compound, symmetry, method, shear modulus μ [GPa], elastic modulus [GPa]
N12Nb7Ti, Pm, r2SCAN, 157, 404
Ag15Al7B8GdLiO32, P1, r2SCAN, 43, 118
Ge2MoN4, R3m, r2SCAN, 62, 151
Al2CaZn3, P6/mmm, r2SCAN, 38, 97